Computed values

With PET-OMat-S (machine-learned potential), we obtain for Ca₂Cu₃NiAs₄ [P4̄m2] a volume of 17.6 Å³ per atom.